## Ba3PdCd3 (C2/m)
r²SCAN results
energy of formation: -0.4 eV/atom

## HgCd3Te4 (I-42m)
HSEsol results
energy of formation: -0.5 eV/atom